Calculated properties

Compound & Symmetry & System & Method & Computed smallest direct gap [eV] \\
\hline
YSeH & P-6m2, #187 & +2.4% uniaxial strain along [11-20] & HSE06@PBE & 2.662 \\
Mg2CdZn2Te5 & Imm2 & +1.5% biaxial strain in the (010) plane, other dimensions held & DFT (PBEsol) & 1.199 \\
LiNO3 & R-3c & +1% uniaxial strain along [11-20] & GW (G0W0@PBE) & 7.094 \\
MgHgZn3Te5 & R3m & - & PBE+U & 0.390 \\